formula & space group & case & functional & remark & result \\
\hline
InGaZnO4 & R3m & (11-20) surface, 5.0 Å film & DFT-LDA & - & conduction band minimum below the vacuum level 5.1 eV \\
hafnium niobium nitride Hf$_3$Nb$_5$N$_8$ & No. 38 & - & GGA-PBE & - & formation energy -1.3 eV/atom \\
3C-SiC & No. 216 & (110) slab, H-passivated thin film, t = 7.7 Å & r2SCAN meta-GGA & - & valence band maximum below the vacuum level 5.3 eV \\
Sb$_2$AsPO$_8$ & - & freestanding sheet & GLLB-SC & doubtful & directionally averaged hole effective mass (harmonic mean) 0.894 mₑ \\
Fe-Co-Pd compound Fe$_5$Co$_4$Pd & No. 123 & Ru$_{\mathrm{Co}}$ (8-fold site), 25% Ru doping & AM05 & - & N(E) within ~0.4 eV of E$_F$ 1.032 states/eV per atom; spin polarisation near the Fermi level -39.52 %; net spin magnetisation per cell 17.79 μB; maximum local spin moment 2.825 μB \\
YSc4N5 & I4/m & (001) surface, 4.6 Å film & DFT-LDA & - & conduction band minimum below the vacuum level 3.1 eV \\
Li$_2$SbNbO$_6$ & No. 38 & - & MACE-MPA-0 (machine-learned potential) & - & formation energy -2.1 eV/atom \\
Mg3ZnO4 & Pm-3m & N substituting for O (next to 6 Mg), 1 in 16 & GGA-PBEsol & doubtful: the moment doesn't fit the electron count, so bands are partly filled on this k-mesh & net spin magnetisation per cell 0.814 μB; maximum local spin moment 0.344 μB \\